Computed values

formula, case, method, remark, "ΔE(hydride → OH beside 2 trapped e⁻, q = -1) [eV]"
interstitial hydrogen in amorphous indium lanthanum oxide (In:La = 5:1), average over sites, DD-PBE0, "a learned potential made the glass; not checked against measurements; some of its traps are shallow in r2SCAN, and may ionise in a larger cell", -0.69